amorphous InGaZnO4 (cooled at 270 K/ps), O atom (neighbours Ga at 1.82 Å (which has 3 O), Ga at 1.83 Å (4 O), Zn at 2.02 Å (5 O); 2.79 Å from the defect) at an O vacancy (charge +1; the missing O was bonded to 1 Ga and 2 Zn; nearest metals Ga at 1.6 Å, Zn at 2.0 Å, Zn at 2.4 Å, Ga at 2.7 Å and Ga at 2.7 Å); r2SCAN (remark: not checked against measurements; a learned potential made the glass; this form is never the stable one in HSE06); ¹⁷O isotropic hyperfine coupling constant -65.2 MHz; smallest-magnitude principal component of the oxygen-17 hyperfine interaction -56.6 MHz; oxygen-17 principal hyperfine parameter A of intermediate magnitude -57.1 MHz; ¹⁷O hyperfine principal value (largest in magnitude) -81.8 MHz